DFT results

Compound & Symmetry & Method & Calculated least direct gap [eV] & Calculated band gap with spin-orbit coupling [eV] \\
\hline
monoclinic RbIn3S5 & P2/m & HSE06 & 2.11 & 2.11 \\